DFT results

With optB88-vdW, we obtain for FeCo₂Se₄ (#12) (remark: doubtful: it includes the strain energy of another functional's geometry) a ΔHf of -0.19 eV atom⁻¹. With GGA-PBEsol, we obtain for GdCoGe₃ (#31) (remark: without LO-TO splitting) a highest-frequency Γ mode without LO–TO splitting of 337 1/cm. Calculations on K₂NiCl₅ (#107) with mTASK yield a magnetization M of 0.12 μB per atom. Calculations on CH₇N₇O₄ (#7) (at 4 gigapascals) with DD-r2SCANH yield a theoretical smallest valence-to-conduction band gap at the same k-point of 5.119 eV. Calculations on Ba₂Cu₂Cd₂O₅ (#12) with GGA-PBEsol yield an effective mass of electrons of 0.55 m₀. Calculations on LaFCl₂ (#160) (at 8 gigapascals) with r2SCAN+D3(BJ) yield a cell volume per atom of 19.8 Å³/atom. Calculations on Tl₃GaAlSb₅ (#44) (+1.6% biaxial (010) strain at constant perpendicular cell length) with r²SCAN yield a mean nearest-neighbour distance of 2.798 angstrom, a minimum distance from Ga to its nearest neighbors of 2.728 angstrom and a first-shell Ga bond distance (max.) of 2.743 angstrom. Calculations on Mn₃FeB₃C (#6) (+2.4% biaxial (001) strain at constant perpendicular cell length) with HISS yield a DOS near EF (about ±0.2 eV) of 0.186 states/eV per atom, a spin polarization near the Fermi level of -2.20 % and a largest local spin magnetic moment μ_spin of 3.253 μ_B. Calculations on iridium(IV) fluoride (#43) (at 2.5 gigapascals) with GGA-PBEsol yield a magnetization M of 0.20 μB per atom. With HSE, we obtain for Cd₄Hg₂SeSTe₄ (#21) a theoretical smallest valence-to-conduction band gap at the same k-point of 0.762 eV. Calculations on HoFe₃Zn₂ (#191) with r²SCAN yield a ΔHf of -0.06 eV atom⁻¹. With MACE-MPA-0 (machine-learned potential), we obtain for Ti7InN2 (Fm-3m) a GH of 70.48 GPa, an E_VRH of 179.5 GPa, a single-crystal elastic constant C11 of 194.6 GPa, a single-crystal elastic constant C12 of 100.6 GPa, a single-crystal elastic constant C44 of 92.54 GPa and a Poisson's ratio νH in the Hill approximation of 0.273. Calculations on Fe₅Ga₃ (#65) with rMS-RPBEl yield a DOS near EF (about ±0.2 eV) of 0.748 states/eV per atom, a spin polarization near the Fermi level of -37.90 % and a largest local spin magnetic moment μ_spin of 2.483 μ_B. Calculations on D8m pentatungsten trisilicide (at 12 gigapascals) with r²SCAN yield a cell volume per atom of 13.7 Å³/atom. Calculations on MoMnGaC (#164) with PET-OMat-S (machine-learned potential) yield a bulk modulus B0 of 181 GPa. With HSE, we obtain for ordered BeMg₂.₅Zn₀.₅S₄ (#5) a theoretical bandgap of 4.46 eV. With AM05, we obtain for caesium lead iodide (#63) (at the lattice parameters of TlPbI₃) an effective mass of electrons of 0.43 m₀. Calculations on SnClI (#62) with optB88-vdW yield an effective mass of electrons of 0.47 m₀. Calculations on Ni₂AuZn (#123) with r²SCAN yield a magnetization M of 0.18 μB per atom. Calculations on Ta₈NbV₅ (#6) (-2% strain applied along the [100] axis) with r²SCAN yield an a-axis length of 6.815 angstrom, a b-axis length of 4.592 angstrom, a unit cell dimension c of 7.907 angstrom, a crystallographic density Dx of 13.00 g/cm³, a mean nearest-neighbour distance of 2.641 angstrom and a minimum distance from Nb to its nearest neighbors of 2.647 angstrom. Calculations on NpOSe (P4/nmm) (+0.8% uniaxial strain along [100]) with GGA-PBEsol yield a magnetization M of 1.00 μB per atom. Calculations on Nb2Rh3 (I4/mmm) with PET-OMat-S (machine-learned potential) yield a lowest zone-center optical phonon frequency (negative if imaginary) of 93.59 1/cm. With r2SCAN+D3(BJ), we obtain for alpha-ruthenocene (C₁₀H₁₀Ru) (under +3% shear between [100] and [001]) a hole eff. mass (directional harmonic avg.) of 4.949 m₀, a ΔE vs. the undeformed cell of 0.212 meV per atom and a τ of 0.246 GPa. With GGA-PBEsol, we obtain for Sr₂CrNbO₆ (#12) (FM ordering) a bulk modulus B0 of 180 GPa. Calculations on FeGeOS (#129) with r2SCAN+rVV10 yield a DOS near EF (about ±0.2 eV) of 0.302 states/eV per atom, a spin polarization near the Fermi level of -67.08 % and a largest local spin magnetic moment μ_spin of 3.535 μ_B. Calculations on YbFCl (#129) with WC yield an effective mass of electrons of 0.80 m₀. With BEEF-vdW, we obtain for LaAg₂Zn (#15) a theoretical bandgap of 0.00 eV. Calculations on Fr₃RbAg₄ (#47) with r²SCAN yield a bulk modulus B0 of 9 GPa. With r2SCAN+D3(BJ)-ATM+SOC, we obtain for W₃Mo₄ (#139) (remark: doubtful) a DOS near EF (about ±0.2 eV) of 0.453 states/eV per atom. Calculations on nickel digermanide (#64) (under +2.25% shear between [100] and [010]) with r²SCAN yield a DOS near EF (about ±0.4 eV) of 0.353 states/eV per atom, a ΔE vs. the undeformed cell of 0.846 meV per atom and a τ of 0.813 GPa. With MACE-MPA-0 (machine-learned potential), we obtain for Ru₁₂AlSi₃ (#123) a ΔHf of 0.00 eV atom⁻¹. With HSE, we obtain for Ni₄Cu₅Sn₃ (#156) (at the lattice parameters of Ni₄Cu₅Al₃) a theoretical bandgap of 0.00 eV.